{"formula": "PaH₂Te", "sg": "Pmmn, #59", "xc": "r2SCAN", "magnetic moment [μB/atom]": 0.25}
{"formula": "CuPt2RhO6", "sg": "Cmmm", "xc": "r2SCAN", "magnetic moment [μB/atom]": 0.16}